We ran DFT-HSE06 on TaPt2Cu (space group Pmmm) (remark: without LO-TO splitting) and found that its highest optical phonon frequency at Γ is 194 cm^-1. When Y2In3Ga3N8 (space group P3m1) is calculated with PET-OMAD-S (machine-learned potential), the shear modulus (VRH average) is 42.97 GPa, the Hill-averaged Young's modulus is 116.5 GPa, the C11 is 202.4 GPa, the C12 is 93.79 GPa, the C13 is 96.67 GPa and the C33 is 235.6 GPa. When CaPdGe (space group P63/mmc) is calculated with DFT-PBEsol (remark: without LO-TO splitting), the highest optical phonon frequency at Γ is 219 cm^-1. When L12 Co3Ta (biaxial ε∥ = +0.75%, (001) plane) is calculated with DFT-HSE06, the calculated bandgap is 0.00 eV. We ran DFT-HSE06 on ordered Si0.5Ge0.5 (space group P-6m2) (remark: doubtful: it includes the strain energy of another functional's geometry) and found that its ΔHf is 0.03 eV atom⁻¹. When GeSi5C5Sn (space group P3m1) (biaxial ε∥ = -0.8%, (0001) plane) is calculated with DFT-PBEsol, the lowest zone-centre optic mode frequency (negative when imaginary) is 61.60 cm^-1. When Sr3ZnMg3Si2 (space group P-62m) is calculated with DFT (LDA), the DOS near EF (about ±0.2 eV) is 0.755 states/eV per atom. When chalcopyrite FeAgSe2 is calculated with DFT-r2SCAN, the atomic volume is 24.0 Å3/atom. When W2PbBaO8 (space group I-4m2) is calculated with N12 (remark: without LO-TO splitting), the highest optical phonon frequency at Γ is 961 cm^-1. We ran M06-SX on Pt2ZrS2Te4 (space group P3m1) (external pressure of 0.5 GPa) and found that its DOS near EF (about ±0.2 eV) is 0.160 states/eV per atom. We ran LDA (VWN) on GaIn2P3 (space group I-4m2) and found that its calculated bandgap is 0.56 eV. We ran DFT-HSE06 on IrLiS2 (space group R-3m) and found that its calculated bandgap is 2.13 eV. When GaTl2La3 (space group P-3m1) is calculated with SOGGA11 (remark: doubtful: the cell isn't fully relaxed), the atomic volume is 30.0 Å3/atom. When MgCd5S4Se2 (space group Pmm2) is calculated with RS-DDH, the calculated bandgap is 2.43 eV. When TiSiC2 (space group P-4m2) is calculated with BEEF-vdW, the atomic volume is 11.9 Å3/atom. When Mg2RuSn (space group P63/mmc) (on the lattice of Mg2RuGa) is calculated with HSE12s, the calculated bandgap is 0.00 eV. When SnSe2 (space group I-42d) (-4.5% uniaxial strain along [110]) is calculated with vdW-DF2 (remark: doubtful: it relaxed to a cell whose proportions differ from the given one's by over 8%), the strain energy Es is 5.568 meV atom⁻¹ and the axial stress under uniaxial loading (tensile positive) is -0.787 GPa. We ran DFT-PBEsol on ordered CuS0.5Te0.5 (space group R3m) (remark: without LO-TO splitting) and found that its highest optical phonon frequency at Γ is 340 cm^-1. We ran GW (G0W0 from PBE) on rock salt zinc oxide and found that its calculated bandgap is 2.26 eV. In experiments on ZnO (P63mc), the band gap is 3.2 eV (bulk). We ran DFT-r2SCAN on Al4AsS3 (space group I4/mmm) and found that its atomic volume is 17.3 Å3/atom. We ran PBEsol+D3(BJ) on ordered CdS0.2Se0.8 (space group I-4) and found that its calculated lowest direct bandgap is 0.526 eV. When IrCoTa10 (space group C2/m) is calculated with SCAN+rVV10 (remark: doubtful: it includes the strain energy of another functional's geometry), the mixing energy relative to Ta5Ir and Ta5Co in the Cmmm structure is 2.711 meV atom⁻¹. We ran GAM on GaHg2CuSe4 (space group I-4) and found that its C44 is 24.91 GPa, its isotropic Poisson ratio (VRH) is 0.300, its longitudinal sound velocity vl (polycrystalline) is 3.171 km s⁻¹, its transverse acoustic velocity vT in polycrystalline form is 1.696 km s⁻¹ and its Debye temperature derived from elastic moduli is 185.3 K. We ran DFT-PBEsol on TiCrSiC3 (space group P3m1) and found that its net spin moment is 0.28 μB/atom.